Simulation summary

Rb4InGa5 (space group Imm2)
functional: HSE
formation energy from the elements: -0.13 eV atom⁻¹

BaSr4Ca8 (space group C2/m)
functional: HSE
remark: doubtful: it includes the strain energy of another functional's geometry
formation energy from the elements: 0.02 eV atom⁻¹

UV2O6 (space group C2/m)
functional: r²SCAN
remark: doubtful: it includes the strain energy of another functional's geometry
formation energy from the elements: -3.02 eV atom⁻¹

ZnAlNO (space group Pca21)
functional: LDA
formation energy from the elements: -1.75 eV atom⁻¹